Formula & System & Theory & Remark & Result \\
\hline
noncrystalline HfO2 having OH at an areal density of 6.7 per nm², plus the surface species produced by O-H* + Ru(PhEt)(Et-chd) → O-Ru(PhEt)(Et-chd·H)* & reaction Ru(PhEt)(Et-chd·H)* + H2 → RuH(PhEt)(Et-chd·H)* + H* (with that H on an atom that held the fragment), surface cell area 1.19 nm², p = 10 Pa & transition-state theory on r²SCAN+rVV10 & not checked against measurements; a lower path may exist; one patch of a glass that a learned potential made; the precursor's own reaction is doubtful; with estimated vibrations & base-10 logarithm of the Arrhenius A factor for reaction from the adsorbed precursor state in s⁻¹ at 250 °C 11.9; log10(k/s⁻¹) from the adsorbed state at 250 °C 0.6 \\
bare Mo(110) & MoO2Cl2 adsorbed on a full inhibitor layer of (dimethylamino)dimethyl(3,3,3-trifluoropropyl)silane (bound by SiMe2(C2H4CF3)(NMe2) → SiC7H15NF3* + ½ H2; 2.0 per nm²), less one molecule per cell,, 1.54 nm² cell & transition-state theory on optB88-vdW//r²SCAN+rVV10 & not checked against measurements; with estimated vibrations & Arrhenius E_des for intact molecular desorption at 400 °C 4.95 eV; 250 °C rate constant for desorption as the intact molecule, as log10(k/s⁻¹) -29.5; 400 °C rate constant for desorption as the intact molecule, as log10(k/s⁻¹) -18.9; 550 °C rate constant for desorption as the intact molecule, as log10(k/s⁻¹) -12.2 \\
NH2/OH/NH-terminated amorphous Si2N2O (1.7, 3.4 and 3.4 groups/nm², respectively) & reaction O-H* + Hf(MeCp)2Me(OMe) → O-Hf(MeCp)2(OMe)* + CH4 (Hf(MeCp)2Me(OMe) = methoxo(methyl)bis(methylcyclopentadienyl)hafnium), 1.18 nm² periodic slab model & r²SCAN+rVV10 & this method missed its lab check on barriers; its edge-sharing tetrahedra may be unusually reactive; one patch of a glass that a learned potential made; the slab has a lower form & activation barrier relative to the adsorbed state 0.89 eV; E_TS relative to the separated reactants -0.25 eV \\
bare Si-Co-Si-terminated CoSi2(111) surface & reaction MoCl5 → MoCl4* + Cl*, 1.10 nm² periodic slab model & optB88-vdW//r²SCAN+rVV10 & r2SCAN+rVV10 missed its lab check on barriers & E_TS relative to the separated reactants -2.28 eV \\
clean copper (111) surface & tricarbonyl(trimethylenemethane)ruthenium adsorbed on a full inhibitor layer of isopropanol (bound by iPrOH → C3H7O* + ½ H2; 3.4 per nm²), less one molecule per cell,, 1.48 nm² periodic slab model & rev-vdW-DF2//r²SCAN+rVV10 & not checked against measurements; it binds more strongly between the inhibitors; the inhibitors move aside, over an unknown barrier & adsorption energy of the intact molecule, negative when bound 0.17 eV \\
Si0.5Ge0.5(100) with Si-OH and Ge-H on every dimer, zigzagging between the two sides of the row & reaction MoO2Cl2 → MoOCl2(H)* + O* (in which the surface's Si-Ge bond parts, with what it took from the surface in brackets) at a full inhibitor layer of (dimethylamino)trimethylsilane (bound by SiMe3(NMe2) + H* → SiC3H9* + C2H7N; 3.3 per nm²), less one molecule per cell,, surface cell area 1.22 nm², p = 10 Pa & transition-state theory on HSE06-D3(BJ)//r²SCAN+rVV10 & not checked against measurements; a structure isn't fully relaxed; from a constrained structure, not a true saddle; one random arrangement of the alloy; other bonds change too; the product can fall back, so it assumes a further step that takes 1 s; with estimated vibrations & log10(r_net / s⁻¹) per site at 250 °C, competing reactions neglected -3.5; log10(r_net / s⁻¹) per site at 400 °C, competing reactions neglected -4.2; log10(r_net / s⁻¹) per site at 550 °C, competing reactions neglected -6.1 \\
clean tungsten (110) surface & reaction MoO2(acac)2 → C10H13MoO6* + H* (by C-H scission; MoO2(acac)2 = bis(acetylacetonato)dioxomolybdenum) at a full inhibitor layer of acetylacetone (enol) (bound by Hacac → C5H7O2* + ½ H2; 2.7 per nm²), less one molecule per cell,, surface cell area 1.48 nm², p = 10 Pa & transition-state theory on r²SCAN+rVV10 & not checked against measurements; with estimated vibrations & k_B T² d ln k/dT for the reaction from the adsorbed state at 250 °C 0.44 eV; base-10 logarithm of the Arrhenius A factor for reaction from the adsorbed precursor state in s⁻¹ at 250 °C 13.1; log10(k/s⁻¹) from the adsorbed state at 250 °C 8.9; decadic logarithm of the reverse reaction rate constant, k in s⁻¹, at 250 °C 7.6; lg of the reactive collision probability at the surface at 250 °C 0.0 \\
Ru(0001), with a quarter layer of O in hcp hollows (2×2) & reaction Ru(EtCp)2 → C14H17Ru* + H* (by C-H scission, on the surface's metal atoms; Ru(EtCp)2 = bis(ethylcyclopentadienyl)ruthenium) at a full inhibitor layer of butanethiol (bound by BuSH → C4H9S* + ½ H2; 5.7 per nm²), 1.76 nm² cell, gas at 10 Pa & transition-state theory on optB88-vdW//r²SCAN+rVV10 & not checked against measurements; from a constrained structure, not a true saddle; with estimated vibrations & log10(k/s⁻¹) from the adsorbed state at 250 °C -42.8 \\
amorphous Ta2O5 with an OH density of 4.7 nm⁻² and an adsorbed O-Ru(dmpd)* left by O-H* + Ru(dmpd)2 with loss of Hdmpd & H2 adsorbed, 1.27 nm² periodic slab model & optB88-vdW//r²SCAN+rVV10 & not checked against measurements; one patch of a glass that a learned potential made; the precursor's own reaction is doubtful; the reference surface relaxed to a lower form; the slab has a lower form & adsorption energy of the intact molecule, negative when bound -0.35 eV \\
bare TiN(100) surface & reaction [C6H13S]* + Mo(CO)6 → [C6H13S]Mo(CO)5* + CO at a full inhibitor layer of hexanethiol (bound by HexSH → C6H13S* + ½ H2; 5.6 per nm²), less one molecule per cell,, 1.78 nm² periodic slab model & r²SCAN+rVV10 & not checked against measurements; a higher saddle may lie on the way; from a constrained structure, not a true saddle & E_TS relative to the separated reactants 2.29 eV; activation barrier relative to the adsorbed state 2.84 eV \\
amorphous WO3 with 4.1 OH per nm² (a model of tungsten's native oxide), carrying the product of O-H* + Mo(cht)(CO)3 → O-Mo(CO)3(cht·H)* & H2 adsorbed, surface cell area 1.46 nm², p = 10 Pa & transition-state theory on HSE06-D3(BJ)//r²SCAN+rVV10 & not checked against measurements; one patch of a glass that a learned potential made; the precursor's own reaction is doubtful & lg θ_eq for molecular adsorption at 250 °C, with no reactions considered -6.9 \\
a-Al2O3 with a surface OH coverage of 7.2 per nm² & reaction O-H* + MoO2(acac)2 → O-MoO2(acac)* + Hacac (MoO2(acac)2 = bis(acetylacetonato)dioxomolybdenum) at a full inhibitor layer of bis(dimethylamino)dimethylsilane (bound by SiMe2(NMe2)2 + H* → SiC4H12N* + C2H7N; 1.8 per nm²), surface cell area 1.11 nm², p = 10 Pa & transition-state theory on r²SCAN+rVV10 & not checked against measurements; a higher saddle may lie on the way; an unconfirmed saddle; crowded by its periodic images; one patch of a glass that a learned potential made; the slab has a lower form; with estimated vibrations & k_B T² d ln k/dT for the reaction from the adsorbed state at 250 °C 0.80 eV; base-10 logarithm of the Arrhenius A factor for reaction from the adsorbed precursor state in s⁻¹ at 250 °C 10.1; log10(k/s⁻¹) from the adsorbed state at 250 °C 2.3 \\
non-crystalline Si3N4 with 4.3 surface NH2 and 4.3 surface NH per square nanometer & reaction N-H* + HfCp(NMe2)3 → N-Hf(C5H5)(NMe2)2* + HNMe2 (HfCp(NMe2)3 = (cyclopentadienyl)tris(dimethylamido)hafnium) at a full inhibitor layer of octylphosphonic acid (bound by OctPO3H2 + NH2* → PC8H18O3* + NH3; 4.3 per nm²), 1.16 nm² periodic slab model & optB88-vdW//r²SCAN+rVV10 & not checked against measurements; from a constrained structure, not a true saddle; its edge-sharing tetrahedra may be unusually reactive; one patch of a glass that a learned potential made; other bonds change too; the slab has a lower form & E_TS relative to the separated reactants 14.00 eV; activation barrier relative to the adsorbed state 14.89 eV; shift of the transition-state energy by the inhibitor, inhibited less uninhibited surface, each at its best site 14.61 eV \\
methylated amorphous SiO2 (a model of SiOCH), with 2.8 Si-CH3 and 1.4 OH per nm² & reaction O-[C3H9Si]* + Si(NCO)4 → O-Si(NCO)3* + [C3H9Si]NCO at a full inhibitor layer of (dimethylamino)trimethylsilane (bound by SiMe3(NMe2) + H* → SiC3H9* + C2H7N; 0.7 per nm²), 1.45 nm² cell, gas at 10 Pa & transition-state theory on optB88-vdW//r²SCAN+rVV10 & not checked against measurements; one patch of a glass that a learned potential made; the slab may have a lower form; with estimated vibrations & log10(r_net / s⁻¹) per site at 150 °C, competing reactions neglected -20.7; log10(r_net / s⁻¹) per site at 250 °C, competing reactions neglected -17.2; log10(r_net / s⁻¹) per site at 350 °C, competing reactions neglected -14.9 \\
wurtzite CoO(0001) with 5.7 bridging OH per nm² (a model of cobalt's native oxide) & tricarbonyl(trimethylenemethane)ruthenium adsorbed on a full inhibitor layer of aniline (bound by aniline + OH* → C6H6N* + H2O; 3.6 per nm²), less one molecule per cell,, 1.40 nm² cell, gas at 10 Pa & transition-state theory on rev-vdW-DF2//r²SCAN+rVV10 & not checked against measurements; this method nearly closes the oxide's gap; with estimated vibrations & lg θ_eq for molecular adsorption at 250 °C, with no reactions considered -9.0 \\
model ruthenium native oxide, disordered RuO2 on Ru(0001), OH density 3.8 per nm² & reaction Ru(EtCp)2 → C14H17Ru* + H* (by C-H scission, and then H2O leaves to the gas; Ru(EtCp)2 = bis(ethylcyclopentadienyl)ruthenium) at a full inhibitor layer of pyridine (bound by pyridine → pyridine*; 1.9 per nm²), less one molecule per cell,, 1.57 nm² periodic slab model & optB88-vdW//r²SCAN+rVV10 & not checked against measurements; a higher saddle may lie on the way; an unconfirmed saddle; its electronic state is in doubt; one patch of a glass that a learned potential made & E_TS relative to the separated reactants -0.06 eV; activation barrier relative to the adsorbed state 1.62 eV; shift of the transition-state energy by the inhibitor, inhibited less uninhibited surface, each at its best site 0.47 eV \\